Computed values

formula & system & method & remark & result \\
\hline
oxygen-vacancy–fluorine complex near the interface of an amorphous SiO$_{2}$ film on amorphous InGaZnO$_{4}$ & 0.7 Å from interface 2 on the amorphous InGaZnO$_{4}$ side & HISS & one site in one model; not checked against measurements & energy gain on capture of a free F atom (positive if bound) without change of the charge state +1 6.12 eV \\
oxygen-vacancy–fluorine complex near the interface of an amorphous HfO$_{2}$ film on amorphous In$_{2}$O$_{3}$ & 5.4 Å from interface 1 on the amorphous HfO$_{2}$ side & DFT-HSE06 & one site in one model; not checked against measurements & energy gain on capture of a free F atom (positive if bound) without change of the charge state +1 7.17 eV \\
oxygen-vacancy–fluorine complex near the interface of an amorphous HfO$_{2}$ film on amorphous InGa$_{3}$Zn$_{2}$O$_{8}$ & 1.4 Å from interface 1 on the amorphous InGa$_{3}$Zn$_{2}$O$_{8}$ side & DFT-HSE06 & one site in one model; includes a wider rearrangement of the stack; not checked against measurements & energy gain on capture of a free F atom (positive if bound) without change of the charge state +1 5.37 eV \\
an O vacancy with added F near the interface of amorphous Al2O3 on amorphous InGaZnO4 & 1.5 Å into the amorphous InGaZnO4 from interface 1 & HISS & one site in one model; the carrier is trapped on other atoms nearby; not checked against measurements & energy gain on capture of a free F atom (positive if bound) without change of the charge state +1 6.20 eV; binding energy E$_{b}$ referenced to an isolated F atom, positive for a bound state, for the Fermi level at the conduction band minimum of amorphous InGaZnO$_{4}$ 5.82 eV \\
Si dangling bond with two Si back bonds and one O back bond near the Si(001)/Al$_{2}$O$_{3}$ interface after F addition & 0.6 Å from the bottom Al$_{2}$O$_{3}$/Si(001) interface (interface 2), on the Si side & DFT-r2SCAN & one site in one model; the site was built around H, so may be tight; a lower structure may be missing; not checked against measurements & energy gain on capture of a free F atom (positive if bound) without change of the charge state 0 6.17 eV; binding energy relative to an isolated F atom with the Fermi level at the Si valence band maximum (positive = bound) 6.17 eV; dissociation energy to release a free F atom with the Fermi level at midgap of Si (positive if bound) 6.08 eV; E$_{b}$ vs. free F atom (E$_{F}$ = E$_{C}$ of Si, positive if bound) 5.70 eV \\
•C≡Si3 center with F added close to the SiO$_{2}$/4H-SiC{0001} interface & d = 0.9 Å into 4H-SiC, interface 2: SiO$_{2}$/C-face 4H-SiC(000-1) & DFT-r2SCAN & one site in one model; the site was built around H, so may be tight; a lower structure may be missing; not checked against measurements & energy gain on capture of a free F atom (positive if bound) without change of the charge state 0 3.90 eV; binding energy with respect to free atomic fluorine (positive when bound) for E$_{F}$ at the valence band edge of 4H-SiC 3.90 eV; fluorine binding energy referenced to the isolated atom (Fermi energy at the center of the 4H-SiC bandgap, positive if favorable) 3.90 eV; BE w.r.t. free F atom (positive = bound, E$_{F}$ at 4H-SiC CB edge) 2.74 eV \\
an O vacancy with added F near the interface of amorphous HfO2 on amorphous InGaZn4O7 & 1.8 Å into the amorphous HfO2 from interface 1 & DFT-HSE06 & one site in one model; the defect moves or rebonds away from this site; a lower structure may be missing; not checked against measurements & F binding energy with E$_{F}$ at the valence band edge of a-InGaZn$_{4}$O$_{7}$ (free-atom reference, positive = bound) 1.48 eV; F binding energy with E$_{F}$ at midgap of a-InGaZn$_{4}$O$_{7}$ (free-atom reference, positive = bound) 2.72 eV; binding energy E$_{b}$ referenced to an isolated F atom, positive for a bound state, for the Fermi level at the conduction band minimum of amorphous InGaZn$_{4}$O$_{7}$ 3.95 eV \\
oxygen-vacancy–fluorine complex near the interface of an amorphous HfO$_{2}$ film on amorphous In$_{3}$GaZn$_{2}$O$_{8}$ & 0.5 Å from interface 2 on the amorphous In$_{3}$GaZn$_{2}$O$_{8}$ side & DFT-HSE06 & one site in one model; the defect moves or rebonds away from this site; a lower structure may be missing; not checked against measurements & F binding energy with E$_{F}$ at the valence band edge of a-In$_{3}$GaZn$_{2}$O$_{8}$ (free-atom reference, positive = bound) 2.11 eV; F binding energy with E$_{F}$ at midgap of a-In$_{3}$GaZn$_{2}$O$_{8}$ (free-atom reference, positive = bound) 3.24 eV; binding energy E$_{b}$ referenced to an isolated F atom, positive for a bound state, for the Fermi level at the conduction band minimum of amorphous In$_{3}$GaZn$_{2}$O$_{8}$ 4.38 eV \\
Ga dangling bond (backed by two As and one O) with added F near the interface of Al2O3 on cation-terminated In0.5Ga0.5As(001) & 0.4 Å into the In$_{0.5}$Ga$_{0.5}$As from interface 1, its upper cation-terminated (001) face against Al$_{2}$O$_{3}$ & DFT-r2SCAN & one site in one model; the site was built around H, so may be tight; a lower structure may be missing; not checked against measurements & energy gain on capture of a free F atom (positive if bound) without change of the charge state 0 5.41 eV; binding energy relative to an isolated F atom (positive if bound) with the Fermi level at the valence band maximum of In$_{0.5}$Ga$_{0.5}$As 4.85 eV; energy cost of removing the bound F as a free atom with E$_{F}$ at mid-gap of In$_{0.5}$Ga$_{0.5}$As 4.95 eV; F binding energy E$_{b}$ (free-atom reference, positive if bound, E$_{F}$ at the In$_{0.5}$Ga$_{0.5}$As CBM) 5.05 eV \\
oxygen-vacancy–fluorine complex near the interface of an amorphous Al$_{2}$O$_{3}$ film on amorphous InGaZn$_{4}$O$_{7}$ & 0.1 Å from interface 1 on the amorphous Al$_{2}$O$_{3}$ side & HISS & one site in one model; a nearby site is lower; a lower state of another sort isn't counted; a lower structure may be missing; not checked against measurements & F binding energy with E$_{F}$ at the valence band edge of a-InGaZn$_{4}$O$_{7}$ (free-atom reference, positive = bound) 3.04 eV; F binding energy with E$_{F}$ at midgap of a-InGaZn$_{4}$O$_{7}$ (free-atom reference, positive = bound) 4.74 eV \\
an O vacancy with added F near the interface of amorphous Al2O3 on amorphous SiO2 & 0.6 Å into the amorphous Al2O3 from interface 1 & DFT-r2SCAN & one site in one model; includes a wider rearrangement of the stack; an unsure charge correction; not checked against measurements & energy gain on capture of a free F atom (positive if bound) without change of the charge state +1 7.30 eV; F binding energy with E$_{F}$ at midgap of a-Al$_{2}$O$_{3}$ (free-atom reference, positive = bound) 6.37 eV \\